Calculated properties

tetragonal V4Ni5 in I4/mmm was studied in r2SCAN meta-GGA, where its largest atom-resolved magnetic moment equals 0.62 Bohr magnetons, its saturation magnetisation μ_0M_s equals 0.00 T, its absolute DOS spin polarization at EF equals 0.00 % and its energy gain of the FM state over the most stable alternative spin configuration equals -6 meV per magnetic atom.
A N interstitial (N_i) in tetragonal ordered Mg0.5Hg0.5SiP2 in I-4 was studied in the study of a defect in HSE06 (with r2SCAN's lattice and size correction), where its HSE06 donor charge transition level below the conduction band minimum equals 1.53 eV, its HSE06 defect acceptor level above the VBM equals 1.15 eV and its HSE06 trap depth of the deepest defect level, relative to the nearest band edge equals 1.05 eV.